| formula | method | remark | result |
|---|---|---|---|
| V₃Si deposited on SiGe(110) | r²SCAN | - | interface energy 0.868 J/m² |
| delafossite PtCoO₂(011̄2)/monoclinic ZrO₂(111̄) interface | r²SCAN+rVV10 | - | shortest distance across 1.86 Å; interface dipole 0.251 eV |
| Ca₂N contact to single-layer ZrSe₃ | r²SCAN+rVV10 | the sheet didn't stay whole | unrelaxed work of separation 2.61 J/m²; spacing 2.53 Å; work function of the contact 3.57 eV; change of vacuum level on adding the sheet 1.63 eV |
| Ti₃Au/SiO₂ stack | r²SCAN with HSE06 band edges | a learned potential made the glass; doubtful | hole barrier 5.29 eV |
| Bi(0001)/Ta₂O₅(111) (B-type pentoxide structure) stack | r²SCAN+rVV10 | - | spacing 2.42 Å |
| cubic C(100)/cubic K₂SnCl₆(100) interface, coincidence cell 2 | r²SCAN+rVV10 | - | work of separation 0.221 J/m²; shortest distance across 3.09 Å; interface dipole 0.507 eV |
| GaAs/AlₓGa₁₋ₓAs (x = 0.0625) heterostructure, (001) orientation, at the in-plane lattice constant of GaAs | HSE06 with spin–orbit coupling | - | electron barrier from the first layer into the second 0.0318 eV; hole barrier from the first layer into the second 0.0374 eV; calculated first layer's gap 1.30 eV; calculated second layer's gap 1.37 eV |
| cubic GeTe(100) with a monoclinic Ni₃Sn₄(001) overlayer | r²SCAN+rVV10 with HSE06 band edges | this method failed a lab check: a barrier's change between two metals on one substrate | electron barrier 0.291 eV; hole barrier -0.00985 eV |
| rhombohedral AgScO₂(112̄0) with a hexagonal Re(0001) overlayer, coincidence cell 4 | r²SCAN+rVV10 with HSE06 band edges | this method failed a lab check: a barrier's change between two metals on one substrate | electron barrier 1.22 eV; hole barrier 2.30 eV |
| orthorhombic Ag₃AsS₄(010) with a rutile RuO₂(110) overlayer | r²SCAN+rVV10 with HSE06 band edges | this method failed a lab check: a barrier's change between two metals on one substrate | electron barrier 0.564 eV; hole barrier 1.02 eV |
| hexagonal Sm(0001)/CsCl-type PrCd(110) interface, coincidence cell 4 | r²SCAN+rVV10 | - | work of separation 1.92 J/m²; shortest distance across 3.07 Å; contact potential -0.0536 eV |
| I4/mcm TlInSe2(110) on Pnma SrY2O4(100) | r²SCAN+rVV10 | - | work of separation 0.721 J/m²; shortest distance across 2.56 Å; interface dipole 1.12 eV |